BSeS [P-1] by LDA (VWN) → calculated E_g^dir 1.790 eV